When the In_Sn–H_i pair in rutile tin(IV) oxide (q = 0) is calculated with r2SCAN, the mean QTAIM charge q(Sn) of 2 atoms 3.0 Å from the centre of the defect is 2.56 e, the Bader charge of one O atom 3.1 Å from the defect center is -1.30 e, the Bader charge of one O atom 3.3 Å from the defect center is -1.29 e, the Bader charge of one O atom 3.7 Å from the defect center is -1.29 e and the Bader charge of one Sn atom 4.1 Å from the defect center is 2.58 e.